Simulation summary

[Eliashberg theory (on r2SCAN's linear response, with PBEsol's spin-orbit correction)] ScHfRh2 (Fm-3m): r2SCAN electronic specific heat coefficient γ, including any spin-orbit correction = 11.54 mJ/(mol K²), Tc (anisotropic Eliashberg, r2SCAN, any SOC correction included) = 2.3 K, total EPC strength = 0.56, isotropic Eliashberg Tc (r2SCAN, SOC-corrected where applicable) = 1.3 K, r2SCAN Fermi-surface spread of the superconducting gap Δk, including any spin-orbit correction = 94 %, r2SCAN London penetration depth λL in the clean limit, including any SOC correction = 43 nm
[Eliashberg theory (on r2SCAN's linear response, with PBEsol's spin-orbit correction)] PbY5Te4 (I4/m): r2SCAN electronic specific heat coefficient γ, including any spin-orbit correction = 15.77 mJ/(mol K²), Tc (anisotropic Eliashberg, r2SCAN, any SOC correction included) = 0.5 K, total EPC strength = 0.45, Tc (isotropic Migdal–Eliashberg) = 0.5 K, r2SCAN London penetration depth λL in the clean limit, including any SOC correction = 59 nm, r2SCAN superconducting coherence length in the clean limit, including any spin-orbit correction = 1323 nm
[Eliashberg theory (on r2SCAN's linear response, with PBEsol's spin-orbit correction)] Pt9In2Pb (P4/mmm): r2SCAN electronic specific heat coefficient γ, including any spin-orbit correction = 16.54 mJ/(mol K²), Tc (anisotropic Eliashberg, r2SCAN, any SOC correction included) = 0.0 K, total EPC strength = 0.28, Tc (isotropic Migdal–Eliashberg) = 0.0 K, λ⟨ω²⟩ (r2SCAN, with any SOC correction) = 35 meV², ω_log (r2SCAN, with any SOC correction) = 9.7 meV
[r2SCAN with the coupling to phonons] Na3BaGe3 (C2/m), spin-orbit: if heavy: r2SCAN electronic specific heat coefficient γ, including any spin-orbit correction = 5.63 mJ/(mol K²)
[r2SCAN with the coupling to phonons] Cu5Ge (R32): r2SCAN electronic specific heat coefficient γ, including any spin-orbit correction = 5.40 mJ/(mol K²)
[r2SCAN with the coupling to phonons] YMg4Pd (Pmma): r2SCAN electronic specific heat coefficient γ, including any spin-orbit correction = 9.42 mJ/(mol K²)
[r2SCAN with the coupling to phonons] delta-NiIn (Pm-3m): r2SCAN electronic specific heat coefficient γ, including any spin-orbit correction = 2.73 mJ/(mol K²)
[Eliashberg theory (on r2SCAN's linear response, with PBEsol's spin-orbit correction)] Y2HgTe (Cmcm): r2SCAN electronic specific heat coefficient γ, including any spin-orbit correction = 8.57 mJ/(mol K²), Tc (anisotropic Eliashberg, r2SCAN, any SOC correction included) = 0.7 K, total EPC strength = 0.49, isotropic Eliashberg Tc (r2SCAN, SOC-corrected where applicable) = 0.6 K, r2SCAN London penetration depth λL in the clean limit, including any SOC correction = 82 nm, r2SCAN superconducting coherence length in the clean limit, including any spin-orbit correction = 609 nm
[Eliashberg theory (on r2SCAN's linear response, with PBEsol's spin-orbit correction)] TaTe3 (Cmcm): r2SCAN electronic specific heat coefficient γ, including any spin-orbit correction = 5.97 mJ/(mol K²), Tc (anisotropic Eliashberg, r2SCAN, any SOC correction included) = 0.7 K, total EPC strength = 0.48, Tc (isotropic Migdal–Eliashberg) = 0.6 K, r2SCAN London penetration depth λL in the clean limit, including any SOC correction = 84 nm, r2SCAN superconducting coherence length in the clean limit, including any spin-orbit correction = 678 nm
[r2SCAN with the coupling to phonons] ZrNb2Al4 (I4/mmm): r2SCAN electronic specific heat coefficient γ, including any spin-orbit correction = 2.97 mJ/(mol K²)
[r2SCAN with the coupling to phonons] V3Mo3Si2 (R32): r2SCAN electronic specific heat coefficient γ, including any spin-orbit correction = 9.70 mJ/(mol K²)
[r2SCAN with the coupling to phonons] Zr3ZnO (Cmcm): r2SCAN electronic specific heat coefficient γ, including any spin-orbit correction = 10.65 mJ/(mol K²)
[Eliashberg theory (on r2SCAN's linear response, with PBEsol's spin-orbit correction)] dihafnium sulfide (Hf2S) (P6_3/mmc): r2SCAN electronic specific heat coefficient γ, including any spin-orbit correction = 3.97 mJ/(mol K²), Tc (anisotropic Eliashberg, r2SCAN, any SOC correction included) = 0.0 K, r2SCAN e-ph coupling parameter λ (incl. SOC correction, if any) = 0.31, isotropic Eliashberg Tc (r2SCAN, SOC-corrected where applicable) = 0.0 K, product λ⟨ω²⟩ of EPC constant and mean square phonon frequency = 115 meV², ω_log (r2SCAN, with any SOC correction) = 14.9 meV
[Eliashberg theory (on r2SCAN's linear response, with PBEsol's spin-orbit correction)] Hf2Al4C5 (R-3m): r2SCAN electronic specific heat coefficient γ, including any spin-orbit correction = 5.96 mJ/(mol K²), Tc (anisotropic Eliashberg, r2SCAN, any SOC correction included) = 0.0 K, total EPC strength = 0.28, Tc (isotropic Migdal–Eliashberg) = 0.0 K, λ⟨ω²⟩ (r2SCAN, with any SOC correction) = 774 meV², ω_log (r2SCAN, with any SOC correction) = 35.0 meV
[r2SCAN with the coupling to phonons] Mo3B2 (P4/mbm): r2SCAN electronic specific heat coefficient γ, including any spin-orbit correction = 9.01 mJ/(mol K²)
[r2SCAN with the coupling to phonons] VMoB2 (Amm2): r2SCAN electronic specific heat coefficient γ, including any spin-orbit correction = 6.42 mJ/(mol K²)
[r2SCAN with the coupling to phonons] Nb8Tc (I4/mmm): r2SCAN electronic specific heat coefficient γ, including any spin-orbit correction = 58.27 mJ/(mol K²)
[Eliashberg theory (on r2SCAN's linear response, with PBEsol's spin-orbit correction)] HfTi3N4 (Pm-3m): r2SCAN electronic specific heat coefficient γ, including any spin-orbit correction = 14.69 mJ/(mol K²), Tc (anisotropic Eliashberg, r2SCAN, any SOC correction included) = 14.4 K, total EPC strength = 0.87, Tc (isotropic Migdal–Eliashberg) = 13.9 K, r2SCAN Fermi-surface spread of the superconducting gap Δk, including any spin-orbit correction = 34 %, r2SCAN London penetration depth λL in the clean limit, including any SOC correction = 35 nm
[r2SCAN with the coupling to phonons] cobalt digermanide (CoGe2) (Fm-3m): r2SCAN electronic specific heat coefficient γ, including any spin-orbit correction = 4.64 mJ/(mol K²)
[r2SCAN with the coupling to phonons] MoZn3 (Pm-3m): r2SCAN electronic specific heat coefficient γ, including any spin-orbit correction = 2.38 mJ/(mol K²)
[r2SCAN with the coupling to phonons] Zr4SiC2 (Cmcm): r2SCAN electronic specific heat coefficient γ, including any spin-orbit correction = 10.85 mJ/(mol K²)
[r2SCAN with the coupling to phonons] YZr2N3 (I4/mmm): r2SCAN electronic specific heat coefficient γ, including any spin-orbit correction = 6.01 mJ/(mol K²)
[Eliashberg theory (on r2SCAN's linear response, with PBEsol's spin-orbit correction)] Hf3IrN (Cmcm): r2SCAN electronic specific heat coefficient γ, including any spin-orbit correction = 6.29 mJ/(mol K²), Tc (anisotropic Eliashberg, r2SCAN, any SOC correction included) = 0.2 K, total EPC strength = 0.36, Tc (isotropic Migdal–Eliashberg) = 0.0 K, λ⟨ω²⟩ (r2SCAN, with any SOC correction) = 165 meV², ω_log (r2SCAN, with any SOC correction) = 15.2 meV
[Eliashberg theory (on r2SCAN's linear response, with PBEsol's spin-orbit correction)] CaF2-type platinum dialuminide: r2SCAN electronic specific heat coefficient γ, including any spin-orbit correction = 3.85 mJ/(mol K²), Tc (anisotropic Eliashberg, r2SCAN, any SOC correction included) = 0.5 K, total EPC strength = 0.43, isotropic Eliashberg Tc (r2SCAN, SOC-corrected where applicable) = 0.5 K, r2SCAN London penetration depth λL in the clean limit, including any SOC correction = 31 nm, r2SCAN superconducting coherence length in the clean limit, including any spin-orbit correction = 2113 nm